bixbyite In₂O₃ (Ia3̄, No. 206), substitutional barium on the indium site (BaIn), S6-symmetric In site, charge -1 by DFT-PBEsol (remark: rough, as an atom is too loosely held to be harmonic) -> radial force constant kr between Ba and each of its 3 nearest O neighbours 4.3 eV/Å², Ba–O stretching force constant for the 4th to 6th nearest O atoms 2.4 eV/Å²